First-principles data

DFT-r2SCAN gives a (100)-oriented surface of Cd1 Mg2 S4 Zn1 (space group Pmn21) a surface energy γ of 0.56 J/m2. r2SCAN+rVV10 predicts that a (22-1)-oriented surface of C2 O6 Rb1 Sm1 (space group C2/c) has a surface energy γ of 0.60 J/m2. DFT-r2SCAN gives a (11-20)-oriented surface of Co15 La2 Mn2 (space group R-3m) a surface energy γ of 1.91 J/m2. DFT-r2SCAN predicts that the (100) surface of Ba3SiO (space group Pnma) has a surface energy γ of 0.47 J/m2. DFT-r2SCAN predicts that a (100)-oriented surface of Cd1 Mg2 Se2 Te1 (space group Cmc21) has a surface energy γ of 0.34 J/m2. DFT-r2SCAN gives a (110)-oriented surface of CuAl2-type FeSn2 a surface energy γ of 0.78 J/m2. DFT-r2SCAN gives a (131)-oriented surface of B4 Mo3 Ti3 (space group Amm2) a surface energy γ of 3.18 J/m2. DFT-r2SCAN predicts that a (110)-oriented surface of Mg2 S1 Se2 Zn1 (space group Cmc21) has a surface energy γ of 0.48 J/m2. DFT-r2SCAN gives a (100)-oriented surface of L12 PtCu3 a surface energy γ of 1.91 J/m2. DFT-r2SCAN predicts that a (100)-oriented surface of Ba2 La2 O5 (space group Pbam) (remark: may be polar) has a surface energy γ of 0.85 J/m2. DFT-r2SCAN gives a (120)-oriented surface of B3 Cs1 Ge1 O7 (space group Pna21) a surface energy γ of 0.45 J/m2. r2SCAN+rVV10 predicts that a (10-2)-oriented surface of Ba2 P2 Se6 (space group P21/c) has a surface energy γ of 0.38 J/m2. r2SCAN+rVV10 gives the (001) surface of Cs2In7Sb (space group P-4m2) a surface energy γ of 0.55 J/m2. DFT-r2SCAN predicts that a (001)-oriented surface of K1 Nb2 O6 Sr1 (space group P4/mmm) has a surface energy γ of 0.97 J/m2. r2SCAN+rVV10 predicts that a (012)-oriented surface of La3 Li4 Sb4 (space group Immm) has a surface energy γ of 0.87 J/m2. DFT-r2SCAN predicts that a (111)-oriented surface of As2 Cu3 Sr1 (space group C2/m) has a surface energy γ of 0.68 J/m2. r2SCAN+rVV10 predicts that a (001)-oriented surface of Pd3 Rb2 S4 (space group Fmmm) has a surface energy γ of 0.19 J/m2. DFT-r2SCAN predicts that a (001)-oriented surface of Ir1 Zr3 (space group I-42m) has a surface energy γ of 1.80 J/m2. DFT-PBEsol predicts that a (0001)-oriented surface of In3 Mg1 Sc5 (space group P63/mcm) has a surface energy γ of 1.34 J/m2. r2SCAN+rVV10 gives a (031)-oriented surface of Ba1 Cu2 Se4 Sn1 (space group Ama2) (remark: may be polar) a surface energy γ of 0.56 J/m2. DFT-r2SCAN predicts that a (112)-oriented surface of Al1 Co1 Ga4 (space group I4/mcm) (no spin) has a surface energy γ of 1.08 J/m2. DFT-r2SCAN predicts that a (100)-oriented surface of P3 Ti5 (space group Pnma) has a surface energy γ of 1.82 J/m2. DFT-r2SCAN gives a (100)-oriented surface of Ba1 Ga1 La1 O4 (space group Cmc21) a surface energy γ of 0.93 J/m2. r2SCAN+rVV10 gives the (230) surface of Hg4SeS3 (space group Pmn21) (remark: perhaps lowered by a distortion) a surface energy γ of 0.27 J/m2.